First-principles data

1. α-tin monoxide: OFR2 density of states N(E) averaged over approximately EF ± 0.4 eV 0.051 states/eV per atom
2. orthorhombic CoIr2Sc3 [Cmmm, #65], (010)-oriented surface, 6.7 Å thin film: HSE density of states N(E) averaged over approximately EF ± 0.2 eV 0.372 states/eV per atom, spin polarization near the Fermi level 15.33 %, largest on-site spin moment 1.846 Bohr magnetons
3. rhombohedral IrBa4O6 [R-3c, #167], K substitutional on Ba (8-fold site), 1/16 substitution: GGA-PBEsol net spin magnetisation per cell 4.997 Bohr magnetons, largest on-site spin moment 0.587 Bohr magnetons
4. LaTa2N4 [Cmcm], Hf substituting for La, 1 in 6: HSE ΔE_sub 0.68 eV
5. trigonal W3Zr2HfN6 [P3, #143]: BEEF-vdW formation energy per atom -0.93 eV per atom
6. tetragonal IrCaP [I41md, #109], (110)-oriented surface, 11.7 Å thin film: vdW-DF2 electron work function 4.03 eV
7. tetragonal Cu2Pt3W [P4/mmm, #123], (101)-oriented surface, 8.0 Å thin film: r²SCAN specific surface energy 2.16 J/m^2
8. orthorhombic Al3CuRu2 [Cmmm, #65], (010)-oriented surface, 18.7 Å thin film: HSE calculated band gap Eg 0.00 eV
9. AuCu5Sn3Bi3 [P3m1], neutral Au interstitial, 36-atom cell, from the pure elements: OFR2 (remark: doubtful: it includes the strain energy of another functional's geometry) formation energy E_f -0.09 eV
10. MgPdGa [P-62m]: GGA-PBEsol calculated band gap Eg 0.00 eV
11. monoclinic InTlNa2S4 [P2/m, #10], Zn substitutional on Tl, 1/4 substitution: WC (remark: doubtful: it includes the strain energy of another functional's geometry) ΔE_sub -0.04 eV
12. trigonal AlCo4W [P-3m1, #164], Mn substitutional on Co (site 2 of 3), 1/24 substitution: GGA-PBEsol (remark: doubtful) lattice parameter a 4.627 Å, cell length c 7.458 Å, average nearest-neighbor distance at the 6-coordinate dopant site 2.287 Å, relative change in mean atomic volume 0.169 %